Crystal, Space group, Case, Theory, Remark, Result
AgLi2PSe3S, "Cm, No. 8", -, DFT (r2SCAN), doubtful, electron band mass 0.57 m_e
SnPb3Se4, "Cmmm, No. 65", -, M05-2X, -, calculated E_g^dir 2.405 eV
B2PAs, "Pmc21, No. 26", +2.4% equibiaxial strain in (001), hybrid DFT (HSE06), -, "calculated E_g^dir 1.656 eV; E_strain 19.02 meV per atom; average in-plane normal stress (+ tensile, − compressive) 9.645 GPa"
SnHfSe4, "C2/m, No. 12", at the lattice parameters of HfSnS4, BEEF-vdW, -, DOS within ~0.2 eV of E_F 0.221 states/eV per atom